Simulation summary

r2SCAN+U predicts that LaNiPoO6 (space group C2) has a lanthanum 5d occupation number per atom of 1.0, a La 5d-band center vs. VBM (occupied states) of -3.02 eV, a lanthanum 4f occupation number per atom of 0.2, a La 4f-band center vs. VBM (occupied states) of -1.97 eV, a nickel 3d occupation number per atom of 8.0 and a Ni 3d-band center vs. VBM (occupied states) of -3.34 eV.
r²SCAN gives La5RhIn2 (space group Pbam) a lanthanum 5d occupation number per atom of 2.1, a lanthanum 5d band centre (filled states only, Fermi level at zero) of -1.41 eV, a lanthanum 4f occupation number per atom of 0.1, a lanthanum 4f band centre (filled states only, Fermi level at zero) of -1.33 eV, a rhodium 4d occupation number per atom of 8.3 and a rhodium 4d band centre (filled states only, Fermi level at zero) of -2.80 eV.